With r2SCAN, we obtain for an N atom (bonded to 4 Ti at 1.85 to 2.42 Å; 2.2 Å from the defect's centre; 0.4 Å into the electrode from the electrode's outer plane that the polarization points towards) at interstitial O (2.6 Å into the electrode from the electrode's outer plane that the polarization points towards) in a stack of orthorhombic Hf0.5Zr0.5O2 between TiN(111) electrodes (remark: one small model of the interface; a lower structure may be missing; the stack's own moments are left out) a Bader charge of N (ground state) of -1.55 e.
With r2SCAN, we obtain for a germanium–scandium defect pair (GeAl–ScAl) in aluminum nitride (AlN) (charge -1) a Bader charge of N (one atom 3.4 Å from the defect's centre) of -2.29 e, a Bader charge of Al (mean over 2 atoms 3.4 Å from the defect's centre) of 2.41 e, a Bader charge of Al (one atom 3.7 Å from the defect's centre) of 2.44 e, a Bader charge of N (mean over 2 atoms 4.2 Å from the defect's centre) of -2.40 e and a Bader charge of N (one atom 5.7 Å from the defect's centre) of -2.40 e.
Calculations on a beryllium–tin defect pair (BeGa–SnGa) in gallium nitride (GaN) (charge 0, atom: N with 1 Be at 1.86 Å, 2 Ga at 1.95 Å and 1 Sn at 2.03 Å, 1.9 Å from the defect) with r2SCAN yield a Bader charge of N (ground state) of -1.68 e and a change in the Bader charge of N (from the perfect crystal) of -0.07 e.
With r2SCAN on r2SCAN+rVV10 geometries, we obtain for an N atom (in C12H31GaN3; bonded to H, 2 C and Ga; donating an H bond to O) of reacted Ga(NEt2)3 (turned into C12H31GaN3 (with H from the slab, on O)) on SiO<sub>2</sub>(101) (α-cristobalite, single SiOH: 4.9 nm⁻²) (coverage 0.61 per nm²) (remark: other products may be lower) a Bader charge of N (ground state) of -1.17 e, a Bader charge of N (with the core hole, counting its charge) of -1.20 e and an adsorbate's gain of Bader electrons with the core hole (which overstates the charge transfer) of 0.09.